Simulation summary

- RbAu3Se2 (P-3m1, No. 164), ε = +1.5% along [0001], all other strain components zero: PBE (remark: without LO-TO splitting) highest zone-center phonon 233 cm⁻¹
- VCoAg (Imm2, No. 44), +3% (001) biaxial strain: PBEsol (remark: doubtful) density of states within about 0.2 eV of the Fermi level 0.897 states/eV per atom, mean Fermi velocity 1.941 10⁵ m/s
- ordered GeS0.5Se0.5, 2D form: PBEsol lattice constant a 3.846 Å, lattice constant b 4.048 Å, mean distance to the nearest neighbour 2.445 Å, height between the outermost atoms 2.493 Å
- Sn4C3Ge (P-43m, No. 215): PBE+D3(BJ) shear modulus (Hill average) 59.23 GPa, Young's modulus (Hill average) 145.5 GPa, elastic constant C11 145.9 GPa, elastic constant C12 61.12 GPa, elastic constant C44 74.11 GPa, Poisson's ratio (Hill average) 0.229
- Au3Ag2In2Sn3 (C2/m, No. 12): PBEsol density 10.25 g/cm³, mean distance to the nearest neighbour 2.785 Å, lattice constant a 13.64 Å, lattice constant b 4.443 Å, lattice constant c 9.656 Å, β of the conventional cell 129.6 °
- BeZn3S4 (P3m1), +2% biaxial strain in the (11-20) plane: PBE0@PBE computed smallest direct gap 4.247 eV
- ordered In0.25Ga0.75Se (P3m1, No. 156): PET-OMat-S+D3(BJ) (machine-learned potential) lowest optical phonon at the zone centre (negative if imaginary) 19.40 cm⁻¹
- Si3C5, 2D form: PBEsol+D3(BJ) (remark: doubtful) ionization energy 4.8 eV
- Zr2Br5Cl3 (P1), +2.4% biaxial strain in the (010) plane: PET-OMat-S+D3(BJ) (machine-learned potential) volume 32 Å³ per atom
- WMoS2Te2, 2D form, under an in-plane biaxial strain of +2%: vdW-DF-cx electron affinity 4.2 eV
- AgZn (Fd-3m, No. 227): LDA computed band gap 0.0 eV; vs measured: AgZn (phase not stated): band gap = 0 eV (metallic, no gap)
- Sn3Ge8Si3 (Cm, No. 8), uniaxial [001] strain of +2.25%: PBE computed band gap 0.0 eV
- LuScTa2O8 (Cm, No. 8), ε = -3% along [100], all other strain components zero: r²SCAN mean distance to the nearest neighbour 1.940 Å, shortest distance from Lu to its first shell of neighbours 2.075 Å, longest distance from Lu to its first shell of neighbours 2.417 Å
- CdHgSTe (P3m1, No. 156), -1.5% (0001) biaxial strain: WC computed band gap 0.0 eV
- Ba2SnTiO6 (P4/mmm), at 2 GPa: MS2 hole mass (harmonic mean over directions) 1.437 m_e
- RbKZn2F6 (Fm-3m, No. 225): HSE06@PBE computed smallest direct gap 6.098 eV
- ordered Ge0.5Si0.5O2 (Cc, No. 9): B3LYP computed band gap 6.9 eV
- Sn3ZnO4 (Pmm2, No. 25): PBE+D3(BJ) volume 17 Å³ per atom
- ordered Ni2Ge0.75Si0.25 (Pmm2, No. 25): r²SCAN longest distance from Ge to its first shell of neighbours 2.630 Å
- FeCo7 (Cmm2, No. 35), uniaxial [010] strain of -1%: MACE-MPA-0 (machine-learned potential) volume 11 Å³ per atom
- ordered InSb0.25P0.75 (P-43m, No. 215): GFN1-xTB (tight binding) lowest optical phonon at the zone centre (negative if imaginary) 22.97 cm⁻¹
- Pb2Zn2Se3Te (Pm, No. 6), fixed Cd2Zn2Se3Te cell: vdW-DF computed smallest direct gap 0.592 eV
- Ta3S5Te, 2D form: PBE (remark: doubtful) density of states within about 0.2 eV of the Fermi level 0.327 states/eV per atom
- BaAl2TiO6 (R32): r2SCAN+D3(BJ)-ATM volume 11 Å³ per atom
- AuInSn (Cm, No. 8): MACE-MPA-0 (machine-learned potential) (remark: without LO-TO splitting) highest zone-center phonon 128 cm⁻¹
- LaYO3 (P3m1, No. 156): PBEsol volume 15 Å³ per atom
- Dy2Hf2O7 (Fd-3m, No. 227): PBEsol volume 13 Å³ per atom
- HfPtPd2Ge2 (P2/m, No. 10): PBE mean distance from the Hf site to its 11 nearest neighbours 2.899 Å
- rocksalt InAs: PBEsol lattice constant a 5.650 Å, density 6.987 g/cm³, mean distance to the nearest neighbour 2.825 Å; vs measured: InAs (zincblende, F-43m): density = 5.67 g/cm³ (300 K)
- CdV2P4O14 (P-1, No. 2): PBE largest spin moment on one atom 1.878 μB
- PtCuAl2 (P3m1, No. 156): SevenNet-0 (machine-learned potential) volume 15 Å³ per atom
- GaAs, +2% (001) biaxial strain: GFN1-xTB (tight binding) energy relative to the unstrained cell 4.703 meV/atom, mean in-plane stress, positive in tension 1.533 GPa